crystal & symmetry & system & method & volume [Å³ per atom] \\
\hline
Pt$_4$Ag intermetallic & No. 87 & - & r²SCAN+D3(BJ) & 15.4 \\
Co3N & P6322 & - & DFT (PBEsol) & 9.2 \\
CuCdAlS3 & Cm & -2% biaxial strain in the (001) plane & r2SCAN meta-GGA & 20.1 \\
Pt5Au & P4/mmm & at 15 GPa & DFT-LDA & 14.4 \\
ordered Si$_{0.5}$Sn$_{0.5}$ & No. 8 & - & r2SCAN meta-GGA & 26.9 \\
ordered Mg$_{0.5}$Cd$_{0.5}$S$_{0.5}$Te$_{0.5}$ & No. 160 & +2% biaxial strain in the (0001) plane & r2SCAN meta-GGA & 29.5 \\
LaYZn2In2 & P-3m1 & - & r2SCAN meta-GGA & 24.3 \\
Ru$_3$Al$_2$Si (ruthenium aluminum silicide) & No. 65 & - & r2SCAN meta-GGA & 12.9 \\
MoIr5 & Cmmm & at 8 GPa & HSE06 hybrid DFT & 13.9 \\
HfZrSnSe$_5$Te & No. 8 & - & r²SCAN+D3(BJ) & 27.2 \\
LaCuAgGe2 & I-4m2 & - & WC & 19.1 \\
Ca$_4$BiTeSBr & No. 119 & - & HSE06 hybrid DFT & 30.0 \\